DFT results

tetragonal BaCo<sub>2</sub>Si<sub>2</sub> (space group No. 139) was studied in HSE06, where its bulk modulus equals 78 GPa.

Within MACE-MPA-0+D3(BJ) (machine-learned potential), tetragonal ordered ZnSe<sub>0.75</sub>Te<sub>0.25</sub> (space group No. 121) is found to have a bulk modulus of 60 GPa.

hexagonal Ca<sub>2</sub>Zn<sub>2</sub>SiGe (space group No. 187) was studied in PET-OMAD-S (machine-learned potential), where its bulk modulus equals 54 GPa.

orthorhombic BaEuIr<sub>2</sub>Ge<sub>6</sub> (space group No. 38) was studied in r2SCAN, where its bulk modulus equals 95 GPa.